DFT results

Formula & Space group & System & Method & Remark & Result \\
\hline
AlLa2SrO & P4/mmm, No. 123 & - & optB86b-vdW & - & density of electronic states g(E) within roughly 0.2 eV on either side of the Fermi level 0.483 states/eV per atom \\
ScMnAsO & P4/nmm & +1% biaxial strain in the (001) plane & r2SCAN & - & density of electronic states g(E) within roughly 0.2 eV on either side of the Fermi level 0.434 states/eV per atom; electron spin polarization in an energy window around EF 10.79 %; largest on-site spin moment 3.701 μB; elastic strain energy 1.571 meV/atom; mean in-plane stress σ∥ (positive = tensile) 1.569 GPa \\
YGe3 & Cmcm, No. 63 & uniaxial strain ε = +2% along [010] & r2SCAN+D3(BJ)-ATM & - & density of electronic states g(E) within roughly 0.2 eV on either side of the Fermi level 0.277 states/eV per atom; elastic strain energy 3.311 meV/atom; uniaxial stress σ (positive in tension) 2.563 GPa \\
ordered Nb0.5Ta0.5Mo2 & Cmmm, No. 65 & +4.5% shear deformation between [100] and [001] & vdW-DF2 & - & density of electronic states g(E) within roughly 0.2 eV on either side of the Fermi level 0.493 states/eV per atom; elastic strain energy 13.56 meV/atom; shear stress τ 5.388 GPa \\
vanadium diselenide & R3m, No. 160 & under an applied pressure of 2 GPa & PBEsol+SOC & - & density of electronic states g(E) within roughly 0.2 eV on either side of the Fermi level 0.525 states/eV per atom; largest on-site spin moment 0.768 μB; maximum absolute site-resolved orbital moment m_orb 0.003 μB \\
RuTi2Mg3 & P4/mmm, No. 123 & - & r2SCAN & - & density of electronic states g(E) within roughly 0.2 eV on either side of the Fermi level 0.959 states/eV per atom; directionally averaged bare plasma frequency 3.117 eV; unscreened plasma energy in the basal plane 3.531 eV; intraband plasma frequency ωp (E ∥ c) 2.053 eV; direction-averaged ρλ 15.45 10⁻¹⁶ Ω m²; product of resistivity and electron mean free path in the ab plane 12.28 10⁻¹⁶ Ω m² \\
ordered Ba0.5Ca0.5IrGe3 & Amm2, No. 38 & under an applied pressure of 3 GPa & HSE06 & - & density of electronic states g(E) within roughly 0.2 eV on either side of the Fermi level 0.304 states/eV per atom \\
IrLi2Sb & F-43m, No. 216 & - & PBEsol & - & density of electronic states g(E) within roughly 0.2 eV on either side of the Fermi level 0.452 states/eV per atom; ⟨vF⟩ 6.881 10⁵ m/s; directionally averaged bare plasma frequency 6.363 eV; direction-averaged ρλ 9.017 10⁻¹⁶ Ω m² \\
AuRh3La2 & R-3m, No. 166 & lattice fixed to that of La2Rh3Ni & PBEsol & - & density of electronic states g(E) within roughly 0.2 eV on either side of the Fermi level 0.609 states/eV per atom; directionally averaged bare plasma frequency 4.013 eV; unscreened plasma energy in the basal plane 3.993 eV; intraband plasma frequency ωp (E ∥ c) 4.053 eV; direction-averaged ρλ 13.14 10⁻¹⁶ Ω m²; product of resistivity and electron mean free path in the ab plane 13.08 10⁻¹⁶ Ω m² \\
NbZrCB & P4/mmm, No. 123 & - & PBEsol & - & density of electronic states g(E) within roughly 0.2 eV on either side of the Fermi level 0.237 states/eV per atom; ⟨vF⟩ 4.272 10⁵ m/s; G_VRH 155.6 GPa; E_Hill 383.0 GPa; C11 417.4 GPa; C12 166.3 GPa \\
Zn4Pd3Ir & P4/mmm, No. 123 & - & BLYP & - & density of electronic states g(E) within roughly 0.2 eV on either side of the Fermi level 0.246 states/eV per atom \\
AuCo2Fe2Ti & Imm2, No. 44 & +2% (001) biaxial strain & PBEsol+SOC & doubtful & density of electronic states g(E) within roughly 0.2 eV on either side of the Fermi level 0.807 states/eV per atom; largest on-site spin moment 2.367 μB; maximum absolute site-resolved orbital moment m_orb 0.054 μB \\
MoCu2Br6 & R-3, No. 148 & - & HLE17 & - & density of electronic states g(E) within roughly 0.2 eV on either side of the Fermi level 0.708 states/eV per atom; electron spin polarization in an energy window around EF 95.91 %; largest on-site spin moment 2.429 μB \\
Al3PtZr2 & P3m1, No. 156 & lattice fixed to that of Ti2PtAl3 & r2SCAN+SOC & - & density of electronic states g(E) within roughly 0.2 eV on either side of the Fermi level 0.706 states/eV per atom \\
Zn2CuTa & P4/mmm, No. 123 & - & PBEsol & - & density of electronic states g(E) within roughly 0.2 eV on either side of the Fermi level 0.371 states/eV per atom; ⟨vF⟩ 6.739 10⁵ m/s; G_VRH 68.97 GPa; E_Hill 180.2 GPa; C11 253.5 GPa; C12 101.2 GPa \\
NbTi5C3 & P31m, No. 157 & - & TPSS & - & density of electronic states g(E) within roughly 0.2 eV on either side of the Fermi level 0.871 states/eV per atom \\
ordered TiPTe0.5Se0.5 & Imm2, No. 44 & - & PBEsol & - & density of electronic states g(E) within roughly 0.2 eV on either side of the Fermi level 0.072 states/eV per atom; G_VRH 91.15 GPa; E_Hill 216.9 GPa; Hill-averaged Poisson ratio 0.190; isotropic aggregate VP 6.364 km s⁻¹; vt (polycrystal) 3.937 km s⁻¹ \\
CSi3 & Fmm2 & - & LDA & - & density of electronic states g(E) within roughly 0.2 eV on either side of the Fermi level 0.113 states/eV per atom \\
Au2Cu2Mo & P-3m1, No. 164 & lattice fixed to that of MoPd2Au2 & LDA (VWN) & - & density of electronic states g(E) within roughly 0.2 eV on either side of the Fermi level 0.564 states/eV per atom \\
white tin (tin) & - & -1.2% (100) biaxial strain & r2SCAN & - & density of electronic states g(E) within roughly 0.2 eV on either side of the Fermi level 0.434 states/eV per atom; ⟨vF⟩ 13.45 10⁵ m/s; directionally averaged bare plasma frequency 9.146 eV; direction-averaged ρλ 8.632 10⁻¹⁶ Ω m²; elastic strain energy 1.008 meV/atom; mean in-plane stress σ∥ (positive = tensile) -0.949 GPa \\
AlCu & Pm-3m, No. 221 & +1.6% (001) biaxial strain & HISS & - & density of electronic states g(E) within roughly 0.2 eV on either side of the Fermi level 0.246 states/eV per atom; ⟨vF⟩ 9.626 10⁵ m/s; mean in-plane stress σ∥ (positive = tensile) -0.091 GPa \\
fluorite-type cobalt disilicide & Fm-3m, No. 225 & +2% (111) biaxial strain & LDA (VWN) & - & density of electronic states g(E) within roughly 0.2 eV on either side of the Fermi level 0.359 states/eV per atom; ⟨vF⟩ 7.169 10⁵ m/s \\
Al5PtTaTi & Pmm2, No. 25 & - & r2SCAN+rVV10 & - & density of electronic states g(E) within roughly 0.2 eV on either side of the Fermi level 0.456 states/eV per atom \\
Cr2Zn & I4/mmm & on the lattice of Cr2Al & r2SCAN & - & density of electronic states g(E) within roughly 0.2 eV on either side of the Fermi level 0.745 states/eV per atom; ⟨vF⟩ 2.336 10⁵ m/s \\
epsilon-Ag3Sn & Pmmn & -1.5% uniaxial strain along [010] & PBEsol & doubtful & density of electronic states g(E) within roughly 0.2 eV on either side of the Fermi level 0.263 states/eV per atom \\
CdSnS2 & R-3m, No. 166 & lattice fixed to that of SnHgS2 & LDA & doubtful: it relaxed to a cell whose proportions differ from the given one's by over 8% & density of electronic states g(E) within roughly 0.2 eV on either side of the Fermi level 0.197 states/eV per atom; ⟨vF⟩ 5.478 10⁵ m/s \\
Au3Al & P4/mmm & - & HSE06 & - & density of electronic states g(E) within roughly 0.2 eV on either side of the Fermi level 0.263 states/eV per atom \\
LaZrPd2 & P4/mmm & - & HSE06 & - & density of electronic states g(E) within roughly 0.2 eV on either side of the Fermi level 0.681 states/eV per atom \\
Ti2PtAl5 & Cmmm & - & r2SCAN & - & density of electronic states g(E) within roughly 0.2 eV on either side of the Fermi level 0.363 states/eV per atom \\
SrYZn & I4/mmm & - & HSE06 & - & density of electronic states g(E) within roughly 0.2 eV on either side of the Fermi level 1.135 states/eV per atom \\
IrTa & P4/mmm, No. 123 & uniaxial strain ε = +1.5% along [100] & LDA & - & density of electronic states g(E) within roughly 0.2 eV on either side of the Fermi level 0.715 states/eV per atom; ⟨vF⟩ 6.517 10⁵ m/s; elastic strain energy 4.053 meV/atom; uniaxial stress σ (positive in tension) 5.454 GPa \\
Al6PdCa & P4/mmm, No. 123 & - & MS-PBEl & - & density of electronic states g(E) within roughly 0.2 eV on either side of the Fermi level 0.281 states/eV per atom \\